Simulation summary

crystal; symmetry; system; functional; result
Ge₆NbTa₂; C222; (001) face, d_slab = 13.6 Å; GGA-PBE; WF 4.38 eV
beta-Ge₃N₄; P6₃/m; Cuᵢ⁰, 28 atoms per supercell; GGA-PBE; largest atomic shift in the host crystal 0.393 Å
Bi₂MnSe₂Te₂; R-3m; -; MACE-MPA-0+D3(BJ) (machine-learned potential); bulk modulus 40 GPa
LaNiSi; I4₁md; (100) face, d_slab = 4.2 Å; r²SCAN; WF 2.59 eV
P₂S₃; P-1; free-standing 2D crystal, 1-layer slab; PBE0@PBE; conduction band minimum below the vacuum level 2.66 eV
In₃N₄Y; Pm-3m; V_{N}⁰ (next to 4 In and 2 Y), 32-atom cell, μ_i = μ_i(pure element); MACE-MPA-0 (machine-learned potential); E_f 0.85 eV
CoTi; Pm-3m; (110) face, d_slab = 6.2 Å; DFT-LDA; "density of states within about 0.2 eV of the Fermi energy 0.771 states/eV per atom; maximum local spin moment 0.000 Bohr magnetons"
Hg2SSe; P3m1; Br substituting for Se, 1 in 9; MACE-MPA-0 (machine-learned potential); energy of substitution -0.47 eV